DFT results

When ordered In0.8Al0.2P(100) surface (I-4m2) (8.2 Å slab) is calculated with r2SCAN meta-GGA, the valence band maximum below the vacuum level is 5.50 eV. When Cd1 Ge1 K2 O4(100) surface (I-4) (14.7 Å slab) is calculated with HSE06 hybrid DFT, the valence band maximum below the vacuum level is 6.39 eV.